DFT results

r2SCAN+U run on LiMnPO4 (Pnma) finished: P–O nearest-neighbor distance = 1.52 Å, Li–O nearest-neighbor distance = 2.09 Å, Mn–O nearest-neighbor distance = 2.13 Å
r²SCAN run on C36 HfFe2 (P63/mmc) finished: dNN(Fe–Fe) = 2.48 Å, Hf–Fe nearest-neighbor distance = 2.91 Å
r2SCAN+U run on CoFeV4O12 (P1) finished: V–O nearest-neighbor distance = 1.64 Å, Co–O nearest-neighbor distance = 2.03 Å, Fe–O nearest-neighbor distance = 2.04 Å
r²SCAN run on LaIr5P2 (Immm) finished: Ir–P nearest-neighbor distance = 2.26 Å, La–P nearest-neighbor distance = 3.12 Å
r²SCAN run on Pm5SmN6 (C2/m) finished: Pm–N nearest-neighbor distance = 2.54 Å, Sm–N nearest-neighbor distance = 2.54 Å
r2SCAN+rVV10 run on Rb2NaPaS4 (P2/m) finished: Pa–S nearest-neighbor distance = 2.56 Å, Na–S nearest-neighbor distance = 2.87 Å, Rb–S nearest-neighbor distance = 3.21 Å
r2SCAN+rVV10 run on NaCdPS4 (I-4) finished: P–S nearest-neighbor distance = 2.05 Å, Cd–S nearest-neighbor distance = 2.54 Å, Na–S nearest-neighbor distance = 2.70 Å
r²SCAN run on Sc8CoGa2 (C2/m) finished: Sc–Co nearest-neighbor distance = 2.60 Å, Sc–Ga nearest-neighbor distance = 2.76 Å
r²SCAN run on ScSnO2 (R-3m) finished: Sc–O nearest-neighbor distance = 2.13 Å, Sn–O nearest-neighbor distance = 2.30 Å
r2SCAN+rVV10 run on FrRb2Au3Sb2 (R-3m) finished: Au–Sb nearest-neighbor distance = 2.66 Å, dNN(Rb–Rb) = 3.52 Å, Fr–Au nearest-neighbor distance = 4.11 Å
r2SCAN+rVV10 run on C5H7N2O3PZn (P21/c) finished: N–H nearest-neighbor distance = 1.01 Å, C–H nearest-neighbor distance = 1.08 Å, C–N nearest-neighbor distance = 1.34 Å, P–H nearest-neighbor distance = 1.41 Å, P–O nearest-neighbor distance = 1.52 Å, Zn–O nearest-neighbor distance = 1.93 Å
r²SCAN run on Cr2Pt9Zn (P4/mmm) finished: Cr–Pt nearest-neighbor distance = 2.75 Å, dNN(Pt–Pt) = 2.75 Å, Pt–Zn nearest-neighbor distance = 2.76 Å
r²SCAN run on HfZrPdCu (Amm2) finished: Pd–Cu nearest-neighbor distance = 2.70 Å, Zr–Cu nearest-neighbor distance = 2.77 Å, Hf–Pd nearest-neighbor distance = 2.78 Å
r2SCAN+rVV10 run on Ba2IrNSe (P4/mmm) finished: Ir–N nearest-neighbor distance = 1.88 Å, Ba–N nearest-neighbor distance = 2.87 Å, Ba–Se nearest-neighbor distance = 3.44 Å
r²SCAN run on ScMgCu2 (Fm-3m) finished: Mg–Cu nearest-neighbor distance = 2.75 Å, Sc–Cu nearest-neighbor distance = 2.75 Å
r2SCAN+U run on Cu3Mn4O12 (Immm) finished: Cu–O nearest-neighbor distance = 1.84 Å, Mn–O nearest-neighbor distance = 1.86 Å